At the PET-MAD-S 1.6 (machine-learned potential) level, cubic Li₂AgPb(110) surface (space group F-43m) (9.4 Å film) shows a surface energy of 0.61 J m⁻².